Simulation summary

With RPBE, we obtain for a cluster of 3 Au atoms on Mo(110) precovered with 0.5 ML of O at threefold sites in a (2×1) pattern (unreacted with the surface) (remark: the same calculation in r2SCAN+rVV10 missed its lab check) a heaped or upright form energy, taken relative to the flat-lying form of 0.33 eV.